Simulation summary

Q: What does PET-OMat-S (machine-learned potential) give for rhombohedral CoFe in R3̄m, #166 (started as CuPt type)?
A: The relative energy vs. the R3̄m polymorph is -13.15 meV/atom.

Q: What does PET-OMat-S (machine-learned potential) give for cubic STi in F4̄3m, #216?
A: The relative energy vs. the R3̄m polymorph is 367.5 meV/atom.